Simulation summary

Sr<sub>5</sub>Ca<sub>3</sub>Mn<sub>7</sub>FeO<sub>24</sub> [Cm] by r²SCAN+U → nearest neighbours (Mn–O) 1.86 Å, nearest neighbours (Fe–O) 1.88 Å, nearest neighbours (Ca–O) 2.39 Å, nearest neighbours (Sr–O) 2.48 Å
Sc2Hf2N3 [C2/m] by r2SCAN → volume 13.2 Å³/atom
CrCm<sub>2</sub>SbO<sub>7</sub> [Imma] by r²SCAN+U → nearest neighbours (Sb–O) 1.98 Å, nearest neighbours (Cr–O) 2.03 Å, nearest neighbours (Cm–O) 2.23 Å
Ni<sub>3</sub>Pd [Pmm2] by r2SCAN → density 9.88 g/cm³